First-principles data

Hf2RhRu (P4/mmm, no. 123) | DFT-r2SCAN | 300 K lattice-scattering resistivity in the basal plane 20.93 uOhm cm | 300 K lattice-scattering resistivity along c 19.39 uOhm cm | electron-phonon coupling constant λ 0.480 | electron mean free path (EMFP) at 300 K 6.346 nm
MoP4Ta2Ti (P3m1, no. 156) | DFT-PBEsol (remark: doubtful) | 300 K lattice-scattering resistivity in the basal plane 59.95 uOhm cm | 300 K lattice-scattering resistivity along c 56.15 uOhm cm | electron-phonon coupling constant λ 0.191 | electron mean free path (EMFP) at 300 K 6.585 nm
SiTiV (P4/nmm, no. 129) | DFT-r2SCAN | 300 K lattice-scattering resistivity in the basal plane 24.43 uOhm cm | 300 K lattice-scattering resistivity along c 57.41 uOhm cm | electron-phonon coupling constant λ 0.433 | electron mean free path (EMFP) at 300 K 3.935 nm
Mg6SnAl (P4/mmm), on the lattice of Mg6GaAl | DFT-PBEsol | 300 K lattice-scattering resistivity in the basal plane 6.412 uOhm cm | 300 K lattice-scattering resistivity along c 7.080 uOhm cm | electron-phonon coupling constant λ 0.333 | electron mean free path (EMFP) at 300 K 15.85 nm
Mo2TaW3 (P4/mmm, no. 123), in the TaNb2W3 lattice | DFT-PBEsol | 300 K lattice-scattering resistivity in the basal plane 5.955 uOhm cm | 300 K lattice-scattering resistivity along c 6.435 uOhm cm | electron-phonon coupling constant λ 0.260 | electron mean free path (EMFP) at 300 K 17.04 nm
MgPd5Te (P4/mmm) | DFT-r2SCAN | 300 K lattice-scattering resistivity in the basal plane 26.10 uOhm cm | 300 K lattice-scattering resistivity along c 16.44 uOhm cm | electron-phonon coupling constant λ 0.241 | electron mean free path (EMFP) at 300 K 13.57 nm
AsC2SZr4 (P-6m2, no. 187), in the Zr4AsN2S lattice | DFT-r2SCAN | 300 K lattice-scattering resistivity in the basal plane 22.29 uOhm cm | 300 K lattice-scattering resistivity along c 84.59 uOhm cm | electron-phonon coupling constant λ 0.370 | electron mean free path (EMFP) at 300 K 6.198 nm
RuTi4W (P4/mmm, no. 123) | DFT-r2SCAN (remark: doubtful) | 300 K lattice-scattering resistivity in the basal plane 78.58 uOhm cm | 300 K lattice-scattering resistivity along c 169.9 uOhm cm | electron-phonon coupling constant λ 2.241 | electron mean free path (EMFP) at 300 K 1.053 nm